polar orthorhombic HfO2 [Pca21, No. 29], In atom occupying a Hf lattice site (In_Hf), charge -2, spin 1/2, about C1 symmetry, nucleus: O with 2 Hf at 2.03 Å and 1 In at 2.15 Å, 2.15 Å from the atom with the most spin
functional: r2SCAN on HSE06 geometries
remark: this charge is never the stable one; the electron may be partly the host's own
nuclear quadrupole coupling constant of ¹⁷O: 1.74 MHz
∫(ρ↑ − ρ↓) dV over the atom's Voronoi cell: 0.065 electrons